Computed values

Crystal	Space group	System	Method	Result
Ti₂Ga₀.₂₅Ge₀.₇₅C	P6₃/mmc, no. 194	chemically disordered alloy	r²SCAN	average Ti–Ga nearest-neighbor distance 2.76 Å; average Ti–Ge nearest-neighbor distance 2.75 Å; mean nearest-neighbour Ga–Ga distance 3.04 Å; average Ga–Ge nearest-neighbor distance 3.06 Å; mean nearest-neighbour Ge–Ge distance 3.10 Å
Ca(Cu₀.₇₅Rh₀.₂₅)₂Si₂	I4/mmm, no. 139	chemically disordered alloy	r²SCAN	average Cu–Si nearest-neighbor distance 2.39 Å; average Rh–Si nearest-neighbor distance 2.37 Å
B₀.₉₆₇Cr₀.₀₃₃As	F4̄3m, no. 216	chemically disordered alloy	r²SCAN	average B–As nearest-neighbor distance 2.08 Å; average Cr–As nearest-neighbor distance 2.32 Å
HfRh₀.₂₃₃Co₀.₇₆₇	Pm3̄m, no. 221	chemically disordered alloy	r²SCAN	average Hf–Rh nearest-neighbor distance 2.79 Å; average Hf–Co nearest-neighbor distance 2.76 Å
ZnMgO (Zn content 93.3%)	P6₃mc, no. 186	chemically disordered alloy	r²SCAN	average Zn–O nearest-neighbor distance 1.97 Å; average Mg–O nearest-neighbor distance 1.96 Å
(Nb₀.₇₅Cr₀.₂₅)₂AlC	P6₃/mmc, no. 194	chemically disordered alloy	r²SCAN	average Nb–C nearest-neighbor distance 2.17 Å; average Cr–C nearest-neighbor distance 2.08 Å
CuIn₀.₃₅Al₀.₆₅Te₂	I4̄2d, no. 122	chemically disordered alloy	r2SCAN+rVV10	average In–Te nearest-neighbor distance 2.79 Å; average Al–Te nearest-neighbor distance 2.64 Å
Ga₀.₈₇₅Cu₀.₁₂₅N	P6₃mc, no. 186	chemically disordered alloy	r²SCAN	average Ga–N nearest-neighbor distance 1.94 Å; average Cu–N nearest-neighbor distance 1.96 Å
PbSeS (S content 88.9%)	Fm3̄m, no. 225	chemically disordered alloy	r2SCAN+rVV10	average Pb–Se nearest-neighbor distance 3.03 Å; average Pb–S nearest-neighbor distance 2.98 Å
Be₀.₇₅Mn₀.₂₅Se	F4̄3m, no. 216	chemically disordered alloy	r²SCAN	average Be–Se nearest-neighbor distance 2.26 Å; average Mn–Se nearest-neighbor distance 2.49 Å
Ti0.5Cr1.5GeC	P63/mmc	random alloy	r²SCAN	average Ti–C nearest-neighbor distance 2.11 Å; average Cr–C nearest-neighbor distance 2.03 Å
HgSTe (Te content 38.1%)	P3₂21, no. 154	chemically disordered alloy	r2SCAN+rVV10	average Hg–S nearest-neighbor distance 2.41 Å; average Hg–Te nearest-neighbor distance 2.67 Å